| Compound | Theory | Remark | Interfacial work of separation [J/m²] |
|---|---|---|---|
| cubic ScPt3 (100)/rhombohedral RbDyS2 (11-20) interface, coincidence cell 2 | r2SCAN+rVV10 | this method failed a lab check: work of separation | 1.41 |